Calculated properties

- BaAg3Si2 [C2/m]: DFT (r2SCAN) colour CIELAB (L*) 73, colour CIELAB (a*) 3, colour CIELAB (b*) 7, colour CIELAB (C*) 8
- MgZrRh2 [P4/mmm]: DFT (r2SCAN) colour CIELAB (L*) 77, colour CIELAB (a*) -1, colour CIELAB (b*) 1, colour CIELAB (C*) 2
- La2Cu4AuSn3 [P-4m2]: DFT (r2SCAN) colour CIELAB (L*) 76, colour CIELAB (a*) 1, colour CIELAB (b*) 5, colour CIELAB (C*) 5
- AgGa2Al2 [R-3m]: DFT (r2SCAN) colour CIELAB (L*) 96, colour CIELAB (a*) 0.00, colour CIELAB (b*) 0.00, colour CIELAB (C*) 0.00
- Ti2GaC [R-3m]: DFT (r2SCAN) colour CIELAB (L*) 77, colour CIELAB (a*) 0.00, colour CIELAB (b*) 3, colour CIELAB (C*) 3
- LaCuP2 [P4/nmm]: DFT (r2SCAN) colour CIELAB (L*) 67, colour CIELAB (a*) 2, colour CIELAB (b*) -4, colour CIELAB (C*) 4
- Ag3Te2 [Ibam]: DFT (r2SCAN) colour CIELAB (L*) 61, colour CIELAB (a*) -5, colour CIELAB (b*) -13, colour CIELAB (C*) 13
- Y6Ag5Ga [Cmmm]: DFT (r2SCAN) colour CIELAB (L*) 72, colour CIELAB (a*) 1, colour CIELAB (b*) 10, colour CIELAB (C*) 10
- SnSbSe4 [P2/m]: r2SCAN+rVV10 colour CIELAB (L*) 65, colour CIELAB (a*) -2, colour CIELAB (b*) -1, colour CIELAB (C*) 2
- PtCuGa4 [P4/mmm]: DFT (r2SCAN) colour CIELAB (L*) 83, colour CIELAB (a*) 5, colour CIELAB (b*) 5, colour CIELAB (C*) 7
- EuZrS3 [Pnma]: DFT (r2SCAN) colour CIELAB (L*) 58, colour CIELAB (a*) 0.00, colour CIELAB (b*) -9, colour CIELAB (C*) 9
- YbB12 [Fm-3m]: DFT (r2SCAN) colour CIELAB (L*) 65, colour CIELAB (a*) 1, colour CIELAB (b*) 2, colour CIELAB (C*) 3